Computed values

At the rigid-ion Morse (force field) level, MgZn₂O₃ (Cmc2₁, no. 36) (+0.8% axial strain in the [010] direction) shows an E(ε) − E(0) of 0.224 meV per atom and a uniaxial normal stress (compression negative) of 0.773 GPa.

At the PBE+D3 level, ordered Sn₀.₅Ge₀.₂₅Si₀.₂₅ (P-4m2, no. 115) (under biaxial strain of -1% in the (001) plane) shows an E(ε) − E(0) of 1.594 meV per atom and an average in-plane normal stress (+ tensile, − compressive) of -0.920 GPa.

According to MACE-MPA-0 (machine-learned potential), MgCd3Te4 (P3m1) (+2% uniaxial strain along [11-20]) has an E(ε) − E(0) of 1.407 meV per atom and a uniaxial normal stress (compression negative) of 0.620 GPa.

At the PET-OMAD-S (machine-learned potential) level, ScAg₂Mg (Fm-3m, no. 225) (under biaxial strain of -1.2% in the (110) plane) shows an E(ε) − E(0) of 2.382 meV per atom and an average in-plane normal stress (+ tensile, − compressive) of -1.803 GPa.

At the MACE-MPA-0 (machine-learned potential) level, TaNbW2C2N2 (Pmm2) (+1.5% biaxial strain in the (001) plane) shows an E(ε) − E(0) of 10.41 meV per atom and an average in-plane normal stress (+ tensile, − compressive) of 10.30 GPa.

At the DFT (PBE) level, K₄ZnCSe (R3m, no. 160) (under biaxial strain of -1% in the (0001) plane) shows an E(ε) − E(0) of 0.748 meV per atom and an average in-plane normal stress (+ tensile, − compressive) of -0.384 GPa.

According to PET-OMat-S (machine-learned potential), fluorite-type LuH₂ (Fm-3m, no. 225) (biaxially strained by -3% in the (001) plane, cell otherwise fixed) has an E(ε) − E(0) of 12.78 meV per atom and an average in-plane normal stress (+ tensile, − compressive) of -7.055 GPa.

At the SevenNet-l3i5 (machine-learned potential) level, RhCo₂ (P-3m1, no. 164) (under biaxial strain of +2% in the (0001) plane) shows an E(ε) − E(0) of 6.176 meV per atom and an average in-plane normal stress (+ tensile, − compressive) of 4.356 GPa.

According to PBE+D3(BJ), Ga2TeSe (P3m1) (-1.6% uniaxial strain along [11-20]) has an E(ε) − E(0) of 1.745 meV per atom and a uniaxial normal stress (compression negative) of -1.236 GPa.

At the PET-OMAD-S (machine-learned potential) level, Mg4SeTe3 (Cm) (+1.5% biaxial strain in the (001) plane) shows an E(ε) − E(0) of 2.038 meV per atom and an average in-plane normal stress (+ tensile, − compressive) of 0.677 GPa.

According to MACE-MPA-0 (machine-learned potential), CdGa₂O₄ (R3m, no. 160) (shear strain of +1.5% between the [1-100] and [0001] directions) has an E(ε) − E(0) of 0.217 meV per atom and a shear stress τ of 0.373 GPa.

At the PET-OMAD-S+D3(BJ) (machine-learned potential) level, InGaSe2 (R3m) (+3% uniaxial strain along [1-100]) shows an E(ε) − E(0) of 4.419 meV per atom and a uniaxial normal stress (compression negative) of 1.904 GPa.

At the PET-OMAD-S (machine-learned potential) level, Ge3Si3N8 (P-6) (-2% biaxial strain in the (0001) plane) shows an E(ε) − E(0) of 12.71 meV per atom and an average in-plane normal stress (+ tensile, − compressive) of -9.034 GPa.

According to PET-MAD-S 1.6 (machine-learned potential), calcite-type GaBO3 (R-3c) (+2.4% biaxial strain in the (0001) plane, other dimensions held) has an E(ε) − E(0) of 17.01 meV per atom and an average in-plane normal stress (+ tensile, − compressive) of 12.52 GPa.

According to DFT (PBE), Sc₂In₂AlGaN₆ (Pm, no. 6) (under biaxial strain of -0.5% in the (010) plane) has an E(ε) − E(0) of 0.792 meV per atom and an average in-plane normal stress (+ tensile, − compressive) of -2.084 GPa.

According to MACE-MPA-0 (machine-learned potential), Fe₂O₃ (R-3c, no. 167) (-3% axial strain in the [0001] direction) has an E(ε) − E(0) of 4.941 meV per atom and a uniaxial normal stress (compression negative) of -4.536 GPa.

According to MACE-MPA-0+D3(BJ) (machine-learned potential), ordered MoS₀.₅SeTe₀.₅ (P3m1, no. 156) (under biaxial strain of +0.8% in the (0001) plane) has an E(ε) − E(0) of 1.497 meV per atom and an average in-plane normal stress (+ tensile, − compressive) of 1.419 GPa.

At the GFN1-xTB (tight binding) level, C (R-3m, no. 166) (biaxially strained by +2.4% in the (0001) plane, cell otherwise fixed) shows an E(ε) − E(0) of 43.04 meV per atom and an average in-plane normal stress (+ tensile, − compressive) of 31.12 GPa.

According to SevenNet-0+D3(BJ) (machine-learned potential), SiO₂ (I4₁/amd, no. 141) ([100] axis strained by -2.4%, remaining dimensions unchanged) has an E(ε) − E(0) of 7.466 meV per atom and a uniaxial normal stress (compression negative) of -12.02 GPa.

According to PET-OMat-S (machine-learned potential), La₄AgAuCu₂Se₈ (P2, no. 3) (+3% axial strain in the [010] direction) has an E(ε) − E(0) of 2.109 meV per atom and a uniaxial normal stress (compression negative) of 0.912 GPa.

According to DFT-LDA, YScAlN₃ (P3m1, no. 156) (+1.2% axial strain in the [1-100] direction) has an E(ε) − E(0) of 1.403 meV per atom and a uniaxial normal stress (compression negative) of 3.482 GPa.

According to DFT-LDA, ordered Cd₀.₇₅Hg₀.₂₅Se₀.₅Te₀.₅ (Pmm2, no. 25) (under biaxial strain of -1% in the (001) plane) has an E(ε) − E(0) of 0.878 meV per atom and an average in-plane normal stress (+ tensile, − compressive) of -0.435 GPa.

According to GFN1-xTB (tight binding), ordered In₀.₅Al₀.₅P (P-4m2, no. 115) (-1% axial strain in the [001] direction) has an E(ε) − E(0) of 0.362 meV per atom and a uniaxial normal stress (compression negative) of -0.483 GPa.

At the DFT (PBE) level, beta-SnS (under biaxial strain of -0.5% in the (100) plane) shows an E(ε) − E(0) of 0.340 meV per atom and an average in-plane normal stress (+ tensile, − compressive) of -0.260 GPa.